Computed values

At the DFT-HSE06 level, a (0001) thin film of Mo2 Ti3 (about 9 Å thick ({111} on the underlying cubic axes)) shows a density of states N(E) averaged over approximately EF ± 0.2 eV of 0.898 states/eV per atom. According to DFT-PBEsol, the neutral zirconium vacancy (site 1 of 2) in Mg1 Pd12 Zr3 (space group P4/mmm) (32-atom cell) has a density of states N(E) averaged over approximately EF ± 0.4 eV of 0.735 states/eV per atom. At the DFT-r2SCAN level, the (100) Al2 As3 In1 surface (space group Pmn21) (8.2 Å film) shows a conduction band minimum below the vacuum level of 3.94 eV. At the HISS+SOC level, the (100) surface of Be4CdTe5 (space group I-4m2) (6.1 Å film) (remark: doubtful: it includes the strain energy of another functional's geometry) shows a γ_surf of 0.41 J/m^2. At the DFT (LDA) level, As1 Cu1 Zn1 (space group F-43m) shows a density of states N(E) averaged over approximately EF ± 0.4 eV of 0.251 states/eV per atom. According to rVV10, Li4H16As3PC4O12 (space group P1) (remark: doubtful: the cell isn't fully relaxed) has a mixing energy relative to LiH4PCO3 and LiH4AsCO3 in the P21/c structure of 0.564 meV/atom. According to DFT-HSE06, Co7PdNi2 (space group P3m1) has a formation energy of -0.11 eV per atom. At the DFT-r2SCAN level, the (010) Hf3 P1 Te3 surface (space group P21/m) (9.6 Å film) shows an E_vac − EF of 4.21 eV. At the DFT-r2SCAN level, a neutral O vacancy in a sheet of CuAsO2 (32-atom cell, from the pure elements) shows a formation enthalpy of 3.54 eV. According to DFT-PBEsol, nitrogen-site silicon in pyrite-type GeN2 (space group Pa-3) (1 in 16) has a calculated largest gap near EF of 0.899 eV and a calculated ε(lowest unoccupied) − ε(highest occupied) of 0.000 eV. At the DFT-PBEsol level, the (110) surface of MgSc2Mn (space group P4/mmm) (4.5 Å film) shows a total magnetic moment per atom of 0.51 μB per atom. At the DFT (LDA) level, a neutral O interstitial in KTaO3 (space group Pm-3m) (40-atom cell, from the pure elements) (remark: doubtful: it includes the strain energy of another functional's geometry) shows a formation enthalpy of 1.25 eV.